{"formula": "CdHgSSe", "sg": "R3m, no. 160", "xc": "mBJ", "harmonic mean of the directional hole effective masses [m_0]": 0.304}
{"formula": "NaLi2V3O6", "sg": "Cm", "xc": "DFT (PBEsol)", "harmonic mean of the directional hole effective masses [m_0]": 0.951, "polycrystalline shear modulus in the Voigt-Reuss-Hill approximation [GPa]": 113.0, "Hill Young's modulus E_H [GPa]": 278.3, "Poisson's ratio from the Hill-averaged bulk and shear moduli": 0.232, "v_L (polycrystal) [km/s]": 8.376}